Ag5PdSn2 [I4/mmm]; DFT-r2SCAN; bulk modulus: 101 GPa
Y2AuO2 [I4/mmm]; MACE-MPA-0 (machine-learned potential); bulk modulus: 76 GPa
Mg2PtAuSb2 [P-4m2]; PET-OMAD-S (machine-learned potential); bulk modulus: 81 GPa
MgNa2SnS4 [I-4]; DFT-PBEsol (remark: doubtful: it relaxed to a cell whose proportions differ from the given one's by over 8%); bulk modulus: 25 GPa
TaNbP2O10 [Amm2]; DFT-HSE06; bulk modulus: 133 GPa
Mg2Be3S4Se [Imm2]; DFT-PBEsol; bulk modulus: 75 GPa
Si2Ge3C [Imm2]; DFT-PBEsol; bulk modulus: 100 GPa
Lu3RhNi2 [P4/mmm]; vdW-DF2; bulk modulus: 91 GPa